LDA run on tin platinum selenide SnPtSe4, sheet finished: E_vac − E_VBM = 5.58 eV
GGA-PBEsol run on CrCoSn2 intermetallic (P2/m, No. 10) finished: formation energy = 0.03 eV per atom
GGA-PBEsol run on cerium oxide CeO (R3m, No. 160) (remark: not the ground state) finished: mass density = 6.534 g/cc, mean nearest-neighbour distance = 2.325 angstrom, lattice parameter a = 3.828 angstrom, unit cell dimension c = 18.76 angstrom, Ce-site bond length averaged over the 4 nearest neighbours = 2.345 angstrom; vs expt.: CeO (Fm-3m): density = 7.9 g/cm³
SevenNet-l3i5 (machine-learned potential) run on magnesium zinc sulfide Mg3ZnS4 (Pm-3m, No. 221) finished: formation energy = -1.19 eV per atom